With PBEsol+DMFT, we obtain for full-Heusler Fe₂MnSi a maximum long-time d-shell magnetic moment in the paramagnetic phase of 2.672 μB and a largest instantaneous d-shell magnetic moment of 3.015 μB.

Calculations on Ga substituting for In (site 6 of 7) in In7P5Sb2 (Cm) (1 in 21) with HSE06 yield a theoretical electronic gap between occupied and empty levels of 0.000 eV.